DFT results

Crystal & Space group & Method & Calculated bandgap energy [eV] & observed \\
\hline
tin telluride (SnTe) & Pnma, no. 62 & optB86b-vdW & 0.00 & SnTe (NaCl type, Fm-3m): band gap = 0.18 eV (at L) \\
Hf-Nb-Al compound Hf$_{2}$NbAl & Cmcm, no. 63 & OFR2 & 0.00 & - \\